Computed values

At the DD-PBE0 on HSE06 geometries level, a vacancy of B in BN in F-43m (charge -1, spin 1, about Cs symmetry, nucleus: B with 4 N at 1.51 to 1.58 Å, 1.51 Å from the atom with the most spin, mean of 2 alike) shows an isotropic hyperfine parameter a for ¹¹B of -9.03 MHz, a b(¹¹B) (A∥ = a + 2b) of 1.31 MHz, a boron-11 quadrupole coupling constant (QCC) of -0.45 MHz and a spin density integrated over the atom's Voronoi cell of -0.007 electrons.

At the r2SCAN on HSE06 geometries level, B in an interstitial position (B_i) in monoclinic hafnium oxide in P2_1/c (charge +2, spin 1/2, about C1 symmetry, nucleus: B with 3 O at 1.44 to 1.48 Å and 3 Hf at 2.60 to 2.71 Å, part of the defect and with the most spin) (remark: this charge is never the stable one; in a test radical the isotropic part was over 25% off the all-electron value) shows an isotropic hyperfine parameter a for ¹¹B of 320 MHz and a b(¹¹B) (A∥ = a + 2b) of 30.3 MHz.